Calculated properties

Q: What does r²SCAN give for Ag3Cd [Pm-3m, No. 221] (with the lattice vectors of Ag3In)?
A: The ⟨d_NN⟩ is 2.962 Å and the average Cd-site bond length (12 nearest neighbors) is 2.962 Å.

Task: estimate the r²SCAN result for cubic perovskite BaMoO3 [Pm-3m, No. 221] (uniaxially strained by -3% along [111], zero transverse strain).
Answer: ⟨d_NN⟩ 2.159 Å, smallest first-neighbour distance of molybdenum 1.999 Å and longest Mo bond length in the first coordination shell 1.999 Å

Q: What does r²SCAN give for CN2Ta2V [Cm, No. 8] (with the lattice vectors of Ta2NbCN2)?
A: The ⟨d_NN⟩ is 2.191 Å and the average V-site bond length (6 nearest neighbors) is 2.219 Å.

Q: What does GGA-PBEsol give for MgPbS3Sn [P3m1, No. 156] (with the lattice vectors of PbCdSnS3)?
A: The ⟨d_NN⟩ is 2.796 Å and the average Mg-site bond length (6 nearest neighbors) is 2.702 Å.

Q: What does GGA-PBEsol give for CoFeGeV [F-43m, No. 216] (with the lattice vectors of VFeCoSi)?
A: The ⟨d_NN⟩ is 2.419 Å and the average Ge-site bond length (8 nearest neighbors) is 2.419 Å.

Q: What does r²SCAN give for HgPb2Se6Sn3 [C2/m, No. 12] (remark: doubtful: two programs disagree under PBEsol)?
A: The ⟨d_NN⟩ is 2.807 Å and the a-axis lattice constant is 18.55 Å.

Task: estimate the r²SCAN result for As2CuGa3Te2 [P-4m2, No. 115] (under biaxial strain of +1% in the (110) plane, other dimensions fixed).
Answer: ⟨d_NN⟩ 2.518 Å, smallest first-neighbour distance of copper 2.558 Å and longest Cu bond length in the first coordination shell 2.558 Å

Q: What does r²SCAN+D3(BJ) give for Ga2Se3TeTl2 [R3m, No. 160] (under biaxial strain of +2.4% in the (0001) plane, other dimensions fixed)?
A: The ⟨d_NN⟩ is 2.627 Å, the smallest first-neighbour distance of thallium is 2.716 Å and the longest Tl bond length in the first coordination shell is 2.849 Å.

Task: estimate the r²SCAN result for AlGa3P2Sb2 [C2, No. 5] (under biaxial strain of -3% in the (100) plane, other dimensions fixed).
Answer: ⟨d_NN⟩ 2.399 Å, smallest first-neighbour distance of antimony 2.581 Å and longest Sb bond length in the first coordination shell 2.598 Å

Task: estimate the r²SCAN result for CrRh2Sn [I4/mmm, No. 139] (uniaxially strained by +2% along [110], zero transverse strain).
Answer: ⟨d_NN⟩ 2.743 Å, smallest first-neighbour distance of rhodium 2.743 Å and longest Rh bond length in the first coordination shell 2.962 Å

Task: estimate the r²SCAN result for Na2Ga2O2SSe [Pm] (+2% biaxial strain in the (001) plane, other dimensions held).
Answer: ⟨d_NN⟩ 2.112 Å, smallest first-neighbour distance of sodium 2.369 Å and longest Na bond length in the first coordination shell 2.405 Å

Task: estimate the r²SCAN result for GaS [Pnnm, No. 58] (uniaxially strained by +2% along [100], zero transverse strain).
Answer: ⟨d_NN⟩ 2.320 Å, smallest first-neighbour distance of sulfur 2.320 Å and longest S bond length in the first coordination shell 2.346 Å

Q: What does GGA-PBEsol give for AgAl4Cu [P4/mcc, No. 124] (with the lattice vectors of IrCuAl4)?
A: The ⟨d_NN⟩ is 2.519 Å and the average Ag-site bond length (10 nearest neighbors) is 2.678 Å.

Task: estimate the r²SCAN result for HfO8PbSr4 [P2/m, No. 10] (+6.75% [001]/[010] shear strain).
Answer: ⟨d_NN⟩ 2.232 Å, smallest first-neighbour distance of strontium 2.459 Å and longest Sr bond length in the first coordination shell 2.937 Å

Task: estimate the HSE result for CdZn3S3Se [R3m] (+1.5% shear strain between [0001] and [11-20]).
Answer: ⟨d_NN⟩ 2.388 Å, smallest first-neighbour distance of selenium 2.443 Å and longest Se bond length in the first coordination shell 2.469 Å

Task: estimate the r²SCAN result for TiIrCu [Cmcm] (on the lattice of ZrIrCu).
Answer: ⟨d_NN⟩ 2.607 Å and average Ti-site bond length (15 nearest neighbors) 3.040 Å

Task: estimate the r²SCAN result for AgTi2 [I4/mmm, No. 139] (uniaxially strained by +2% along [100], zero transverse strain).
Answer: ⟨d_NN⟩ 2.844 Å, smallest first-neighbour distance of titanium 2.805 Å and longest Ti bond length in the first coordination shell 3.001 Å

Task: estimate the r²SCAN result for matlockite-type FISr (with the lattice vectors of BaFI) (remark: doubtful: two programs disagree under PBEsol).
Answer: ⟨d_NN⟩ 2.894 Å

Q: What does HSE give for Mg2Si [Fm-3m, No. 225] (under biaxial strain of +3% in the (110) plane, other dimensions fixed)?
A: The ⟨d_NN⟩ is 2.774 Å, the smallest first-neighbour distance of silicon is 2.774 Å and the longest Si bond length in the first coordination shell is 2.824 Å.

Q: What does r²SCAN give for BrCs2I3Pb [Immm, No. 71] (under biaxial strain of +1.6% in the (001) plane, other dimensions fixed)?
A: The ⟨d_NN⟩ is 3.337 Å, the smallest first-neighbour distance of bromine is 3.014 Å and the longest Br bond length in the first coordination shell is 3.014 Å.

Q: What does r²SCAN give for Mg2V2O7 [C2/m] (-1.5% biaxial strain in the (100) plane, other dimensions held)?
A: The ⟨d_NN⟩ is 1.763 Å, the smallest first-neighbour distance of magnesium is 2.027 Å and the longest Mg bond length in the first coordination shell is 2.168 Å.

Task: estimate the r²SCAN result for NV6 [P-31m, No. 162] (with the lattice vectors of Mn6N).
Answer: ⟨d_NN⟩ 1.853 Å and average first-shell bond length around the V site 1.853 Å

Task: estimate the HSE result for BrI5KNa2Y [P1, No. 1] (with the lattice vectors of Na2YAgI5Br).
Answer: ⟨d_NN⟩ 3.005 Å and average K-site bond length (3 nearest neighbors) 3.339 Å

Q: What does r²SCAN give for CrF6Y [R-3, No. 148]?
A: The ⟨d_NN⟩ is 1.938 Å and the average Y-site bond length (6 nearest neighbors) is 2.169 Å.

Task: estimate the GGA-PBEsol result for Cl2GeHgO2Sn [Cm, No. 8] (remark: doubtful).
Answer: ⟨d_NN⟩ 2.283 Å, a-axis lattice constant 11.89 Å, length of lattice vector b 3.663 Å, lattice constant c 8.228 Å and average Ge-site bond length (3 nearest neighbors) 2.105 Å

Q: What does r²SCAN give for Mo8Ta [I4/mmm, No. 139] (+2.25% [001]/[100] shear strain)?
A: The ⟨d_NN⟩ is 2.698 Å, the smallest first-neighbour distance of molybdenum is 2.673 Å and the longest Mo bond length in the first coordination shell is 2.788 Å.

Q: What does r²SCAN give for AgAlInZr [Pmmm, No. 47] (with the lattice vectors of ZrZnInAl)?
A: The ⟨d_NN⟩ is 2.935 Å and the average Ag-site bond length (12 nearest neighbors) is 2.960 Å.

Task: estimate the GGA-PBEsol result for Gd2Si2O7 [C2/m] (+1.5% biaxial strain in the (100) plane, other dimensions held).
Answer: ⟨d_NN⟩ 1.765 Å, smallest first-neighbour distance of oxygen 1.642 Å and longest O bond length in the first coordination shell 1.649 Å

Q: What does r²SCAN give for CaS [P63/mmc] (+1% uniaxial strain along [11-20], other dimensions held)?
A: The ⟨d_NN⟩ is 2.871 Å, the smallest first-neighbour distance of sulfur is 2.871 Å and the longest S bond length in the first coordination shell is 2.879 Å.

Task: estimate the rVV10 result for BrLaS [Pmmn, No. 59] (with the lattice vectors of DySBr).
Answer: ⟨d_NN⟩ 2.867 Å and average La-site bond length (6 nearest neighbors) 2.881 Å

Q: What does HSE give for rock-salt InN [Fm-3m, No. 225] (+6.75% [110]/[001] shear strain)?
A: The ⟨d_NN⟩ is 2.320 Å, the smallest first-neighbour distance of nitrogen is 2.320 Å and the longest N bond length in the first coordination shell is 2.321 Å.

Task: estimate the r²SCAN result for Ge7SiSn4 [P3m1, No. 156] (under biaxial strain of -3% in the (0001) plane, other dimensions fixed).
Answer: ⟨d_NN⟩ 2.505 Å, smallest first-neighbour distance of tin 2.549 Å and longest Sn bond length in the first coordination shell 2.707 Å